{"compound": "Au4Ga3P3", "space_group": "P3m1", "method": "DFT-PBEsol", "remark": "without LO-TO splitting", "top zone-centre optical mode [cm-1]": 217}
{"compound": "Hg₃Cd₂S₂Se₃", "space_group": "Cm", "system": "-1.2% biaxial strain in the (100) plane", "method": "N12", "E_strain [meV per atom]": 2.057, "mean in-plane normal stress in the tension-positive convention [GPa]": -0.886}
{"compound": "MgRuIn", "space_group": "Amm2", "system": "-3.6% biaxial strain in the (001) plane, other dimensions held", "method": "DFT-r2SCAN", "avg. NN distance rNN [angstrom]": 2.709, "shortest In–X distance (X in the first shell) [angstrom]": 2.692, "longest center-to-vertex distance in the In coordination polyhedron [angstrom]": 3.498}
{"compound": "Ca₂MnS₃ (calcium manganese sulfide)", "space_group": "P3̄m1", "system": "on the lattice of Ca2MgS3", "method": "DFT-PBEsol", "electron effective mass [m0]": 0.51}
{"compound": "Sc-Pt-Ga compound Sc₃Pt₂Ga", "space_group": "Immm", "method": "SCAN+rVV10", "density of electronic states g(E) within roughly 0.2 eV on either side of the Fermi level [states/eV per atom]": 0.515}
{"compound": "Ru-Pt-Rh-Al compound RuPtRhAl", "space_group": "F4̄3m", "method": "WC", "⟨vF⟩ [10⁵ m/s]": 2.094}
{"compound": "WS₂ (tungsten sulfide)", "space_group": "P6̄m2", "system": "at 4.5 GPa", "method": "DFT (LDA)", "electron effective mass [m0]": 0.52}
{"compound": "Ac₂SeTeH₂", "space_group": "P3̄m1", "method": "DFT-HSE06", "calculated lowest direct band-gap energy E_dir [eV]": 2.913, "VRH shear modulus G [GPa]": 42.95, "Hill-averaged Young's modulus [GPa]": 105.0, "stiffness matrix element C11 [GPa]": 122.6, "stiffness matrix element C12 [GPa]": 34.36, "stiffness matrix element C13 [GPa]": 37.01}